Calculated properties

crystal & space group & method & rigidity modulus [GPa] & Young's modulus E [GPa] \\
\hline
delafossite YCuO$_{2}$ & No. 166 & r2SCAN meta-GGA & 36 & 100 \\